Computed values

W2NiC2 (#44) by r2SCAN (remark: the magnetic order is undecided) -> maximum local moment m_max 0.42 μB, magnetization 0.13 T, absolute value of the spin polarization at EF 7 %, E(lowest non-FM order) − E(FM) 2 meV per magnetic atom
LiZr8CoPd8Pb8 (#216) by r2SCAN (remark: the magnetic order is undecided) -> maximum local moment m_max 1.84 μB, magnetization 0.04 T, absolute value of the spin polarization at EF 7 %, E(lowest non-FM order) − E(FM) -0.3 meV per magnetic atom
Li2Mn2(SO4)3 (#60) by r2SCAN+U -> maximum local moment m_max 4.23 μB, magnetization 0.00 T, E(lowest non-FM order) − E(FM) -4 meV per magnetic atom
Ba3CuRu2O9 (#63) by r2SCAN -> maximum local moment m_max 1.38 μB, magnetization 0.00 T, E(lowest non-FM order) − E(FM) -65 meV per magnetic atom
ReMnGe2 (#11) by r2SCAN (remark: the magnetic order is undecided) -> maximum local moment m_max 3.45 μB, magnetization 0.00 T, absolute value of the spin polarization at EF 0.00 %, E(lowest non-FM order) − E(FM) -3 meV per magnetic atom
Fe2GeO5 (Cc) by r2SCAN -> maximum local moment m_max 3.85 μB, magnetization 0.00 T, E(lowest non-FM order) − E(FM) -186.4 meV per magnetic atom
MnNiCu2Al2 (#123) by r2SCAN -> maximum local moment m_max 3.90 μB, magnetization 0.00 T, absolute value of the spin polarization at EF 0.00 %, E(lowest non-FM order) − E(FM) -14.8 meV per magnetic atom
Ca3Hf2Ge (#11) by r2SCAN (remark: the magnetic order is undecided) -> maximum local moment m_max 0.05 μB, magnetization 0.01 T, absolute value of the spin polarization at EF 7 %
ScMnSi2 (#59) by r2SCAN -> maximum local moment m_max 2.34 μB, magnetization 0.00 T, absolute value of the spin polarization at EF 0.00 %, E(lowest non-FM order) − E(FM) -47 meV per magnetic atom
Ti5W3In2 (Pmmm) by r2SCAN -> maximum local moment m_max 1.12 μB, magnetization 0.00 T, absolute value of the spin polarization at EF 0.00 %, E(lowest non-FM order) − E(FM) -91 meV per magnetic atom
Ba3RuO5 (P21/m) by r2SCAN (remark: the magnetic order is undecided) -> maximum local moment m_max 1.19 μB, magnetization 0.16 T, absolute value of the spin polarization at EF 100 %, E(lowest non-FM order) − E(FM) 0.0 meV per magnetic atom
Bi6IrO12 (#2) by r2SCAN -> maximum local moment m_max 1.00 μB, magnetization 0.00 T, E(lowest non-FM order) − E(FM) -56 meV per magnetic atom